DFT results

## one Ga atom on free-standing monolayer 1H-WSe2 with two neighbouring empty Se columns
RPBE on r²SCAN+rVV10 geometries results
remark: not checked against measurements; leaving the opening costs more
barrier to pass through the sheet from where it lands: 1.27 eV
barrier to pass through the sheet from its deepest site: 0.92 eV

## (OH + H)/Si0.5Ge0.5(100) (Si–OH and Ge–H on each dimer, alternate sides of the row), C atom (in C2H5; bonded to 3 H and C) of reacted ZnEt2 (split into C2H5Zn (on Ge and O) and C2H5 (on Si)), surface coverage 0.82 nm⁻²
r²SCAN ΔSCF on r²SCAN+rVV10 geometries results
remark: its lab check passed, but had no case like this; one random arrangement of the alloy; other products may be lower
core-level C 1s binding energy (from the vacuum level of the adsorbate-free surface, calibrated to one measured line): 289.06 eV

## beta-gallium(III) oxide, calcium incorporated on the gallium sublattice paired with lithium incorporated on the gallium sublattice, defect charge 0, S = 1/2, Ga positions (4 × O, d_avg = 1.84 Å) and (6 × O, d_avg = 2.00 Å), ~C1 point symmetry
r²SCAN on HSE06 geometries results
net spin on all the Ca atoms: 0.00 electrons
net spin on all the Ga atoms: 0.00 electrons
net spin on all the Li atoms: 0.00 electrons
net spin on all the O atoms: 1.00 electrons

## adsorbed layer of CN on Al-terminated NiAl(100), A = 1.0 nm²
rev-vdW-DF2 results
work function (6.0 per nm²): 5.15 eV
mean Bader charge per adsorbate (6.0 per nm²): -1.07 e
work function (7.0 per nm²): 6.50 eV
mean Bader charge per adsorbate (7.0 per nm²): -0.97 e
work function (8.0 per nm²): 7.06 eV
mean Bader charge per adsorbate (8.0 per nm²): -0.92 e